TiMn7Ca7SrO24 (space group #160); r²SCAN+U; minimum Mn–O interatomic distance: 1.84 Å; minimum Ti–O interatomic distance: 1.90 Å; minimum Ca–O interatomic distance: 2.60 Å; minimum Sr–O interatomic distance: 2.68 Å
Pd4Sr2Ge3P (space group #115); DFT-r2SCAN; Sr 4d partial density of states at the Fermi level per eV per Sr atom: 0.36; Pd 4d partial density of states at the Fermi level per eV per Pd atom: 0.27; Ge 4s partial density of states at the Fermi level per eV per Ge atom: 0.047; Ge 4p partial density of states at the Fermi level per eV per Ge atom: 0.54; P 3p partial density of states at the Fermi level per eV per P atom: 0.29